formula, symmetry, case, functional, remark, result
amorphous Na2Si2O5, -, "reaction Na-O + H2 → Na-H + H-O of one molecule with one Na-O bond, at one 2.24 Å bond picked as typical, with the attacked Na bonded to 5 O, and the leaving O to 1 Si and 3 Na at angles of 86°, 116° and 120° to the bond", rev-vdW-DF2 on r2SCAN+rVV10 geometries, the same calculation in r2SCAN+rVV10 missed its lab check on reaction energies; a learned potential made the glass; other bonds change too; the search is unsure in glasses with a metal; the attacked bond doesn't fully break; includes a lasting rearrangement of the glass, "ΔE_rxn (vs. free molecule + empty glass, negative = favourable) 1.65 eV"
hexagonal Pd2Si, P-62m, interstitial zinc diffusion, DFT-r2SCAN, -, QTAIM (Bader) net atomic charge of Zn at the saddle point 0.32 e; magnetic moment of Zn at the transition state 0 μ_B; V_rel (saddle point) 25.5 Å³; shortest Zn–Pd separation in the transition-state geometry 2.28 Å; shortest Zn–Si separation in the transition-state geometry 2.31 Å
In2O3 in the amorphous phase, -, "In atom (bonded to 6 O; 3.74 Å from the defect) at an O vacancy (charge +2; the missing O was bonded to 3 In; nearest metals In at 2.1 Å, In at 2.2 Å, In at 2.4 Å, In at 2.8 Å and In at 3.3 Å)", DFT-r2SCAN, "not checked against measurements; a learned potential made the glass; without the cell's charged background, about 0.2 eV higher per unit of positive charge; with the core hole its sign may differ", initial-state In 1s binding energy relative to the average for indium in the defect-free film -0.14 eV; initial-state ΔBE(In 1s) vs. the same atom without the defect 0.18 eV
short-circuited W(110)/HfO2(001)/W(110) capacitor with a polar Pca2_1 film, -, "8 cation planes thick, bcc W strained to fit the film, abrupt single-domain model, polarization counted from cubic fluorite, with 1/2 O added for each outermost cation at its top interface", TASK on r2SCAN+rVV10 geometries, "not checked against measurements; such voltages were far off in lab checks, mostly with the wrong sign", "built-in voltage (Φ_Bn,top − Φ_Bn,bottom)/q at D = 0 0.02 V"
gaseous CrO2Cl, -, name: chlorodioxochromium, binary-encounter-Bethe (BEB) theory on G0W0 levels//ωB97X-D3(BJ), not checked against measurements, "electron-impact ionization rate constant (Maxwellian EEDF, T_e = 2 eV) 9.8e-17 m³/s; electron-impact ionization rate constant (Maxwellian EEDF, T_e = 3 eV) 1.1e-15 m³/s; electron-impact ionization rate constant (Maxwellian EEDF, T_e = 5 eV) 9.1e-15 m³/s; electron-impact ionization rate constant (Maxwellian EEDF, T_e = 10 eV) 5.5e-14 m³/s"
monoclinic HfO2, P21/c, "barium atom occupying a hafnium lattice site paired with a tungsten atom occupying a hafnium lattice site, charge -2, spin 1, about C1 symmetry, nucleus: Hf with 7 O at 1.93 to 2.48 Å, 3.53 Å from the atom with the most spin", DFT-HSE06, -, Voronoi spin population of the atom 0.018 electrons; N_p↑ − N_p↓ in the atom's PAW sphere 0.001 electrons; d-orbital spin population in the atom's PAW sphere 0.017 electrons
CuAu-I ordered In0.5Ga0.5As, -, "gold atom occupying a gallium lattice site, μ_tot(q = 0) = 0 μB, μ_tot(q = -1) = 1 μB", DD-r2SCAN, the spin is unsure; such values missed their lab check, emission FWHM at 0 K for electron capture in charge state 0 0.08 eV; FWHM at 0 K of the luminescence from hole capture by a centre of charge -1 0.08 eV
the gas-phase protolysis TiCpCl2F + HF → TiCpClF2 + HCl, -, -, ωB97X-D3(BJ), -, "reaction entropy ΔS_r (298 K, 1 bar) 0.2 J/(mol K); ΔZPVE from reactants to products -4.5 kJ/mol"
ordered Hf0.5Zr0.5O2, Pc, "lanthanum atom occupying a zirconium lattice site paired with an yttrium atom occupying a hafnium lattice site, polar orthorhombic phase, Hf and Zr in alternate (001) planes, charge -1, spin 1/2, about C1 symmetry, nucleus: Hf with 7 O at 2.02 to 2.27 Å, 4.01 Å from the atom with the most spin", DD-PBE0 on HSE06 geometries, this charge is never the stable one, Voronoi spin population of the atom 0.007 electrons
reaction Rh(cod)(Cp)* → Rh(Cp)* + cod* on Rh(211) precovered with 7.3 CO per nm², -, "1.78 nm² cell, cod: 1,5-cyclooctadiene", rev-vdW-DF2, "this method missed its lab check on clean surfaces' barriers; the barrier may be far too high, as the path may not begin at the reactant's lowest pose; DFT didn't follow the whole path; the clean surface's value is doubtful", "transition-state energy relative to that on the clean surface, both referenced to the gas phase 1.84 eV"
Sb at the bcc Mo Σ3(110) twist grain boundary, -, areal solute density 1/0.84 nm⁻², RPBE, only its sign in r2SCAN was checked against measurements, "ΔW_sep per solute atom (Rice-Wang), solute at the most stable site of either fracture surface, negative for embrittlement -2.42 eV"
amorphous In-Ga oxide (In:Ga = 1:1), -, "Ga atom (bonded to 5 O; 3.78 Å from the defect) at an O vacancy holding one H (charge +1; as H on metal; the missing O was bonded to 2 In and 2 Ga; nearest metals Ga at 1.6 Å, In at 2.2 Å, In at 2.3 Å, Ga at 2.6 Å and Ga at 3.6 Å)", DFT-r2SCAN, such values missed their lab check; a learned potential made the glass, quadrupole interaction constant C_Q of the ⁷¹Ga nucleus -15.8 MHz; quadrupolar asymmetry parameter η_Q 0.54